Calculated properties

## germanium(IV) oxide (P4_2/nmc, #137)
r²SCAN+rVV10 results
formation energy: -1.69 eV/atom
lab value: GeO2 (amorphous): formation enthalpy = -128.3 kcal/mol, or -1.855 eV/atom (298 K, glass)

## Bi1 O2 S1 Sc1 (P3m1, #156)
r²SCAN results
static dielectric constant: 34.6

## MgHfN2 (I41/amd)
r²SCAN+rVV10 results
volume: 11.1 Å³/atom

## Co1 Ga5 Y1 (P4/mmm, #123)
r²SCAN results
share of sunlight that a flat surface absorbs: 41 %
plasmonic quality −ε1/ε2 at 250 nm: 0.55
reflectance at 250 nm: 54 %
transmittance of daylight through a film 10 nm thick: 15 %
contrast of the reflectance between polarisations at 250 nm: 3 points
ratio of the second-greatest to the greatest of the three principal plasma energies: 1

## Cl3 H1 S3 Zr2 (Cm, #8)
GW (G0W0 from r²SCAN) results
calculated band gap: 3.83 eV

## Ba1 Na2 Pb1 (F-43m, #216)
BEEF-vdW results
density: 4.46 g/cm³
states at Fermi level: 0.15 per eV per atom

## Be4 Pd2 Y1 (I4/mmm, #139)
GGA-PBEsol results
formation energy: -0.39 eV/atom

## L12 TiIr3 (Pm-3m)
r²SCAN results
phonon-limited resistivity at 300 K along the best direction in r2SCAN: 13.21 μΩ cm